Calculated properties

Compound & Symmetry & Method & Remark & Calculated band gap [eV] & lab value \\
\hline
Rb2PtCl2F4 & I4/mmm, no. 139 & optB86b-vdW & - & 1.75 & - \\
AgI4 & P1 & HSE06 & - & 1.70 & - \\
ErYAl2O6 & Pmc2_1, no. 26 & HSE06 & 4f levels left out & 7.52 & - \\
BaBi2O6 & P-31m & DD-r²SCANH with spin-orbit coupling & - & 3.81 & optical gap = 1.93 eV (diffuse reflectance) \\
Y4C2F & R-3m, no. 166 & HSE06 & - & 0.00 & - \\
CuGa2AsSe2 & I-4m2, no. 119 & HSE06 & - & 0.94 & - \\
Ba3Ge2P4 & P2_1/c, no. 14 & DD-r²SCANH with spin-orbit coupling & - & 1.56 & - \\
CuHg2BS4 & I-4, no. 82 & r²SCAN+rVV10 & - & 0.46 & - \\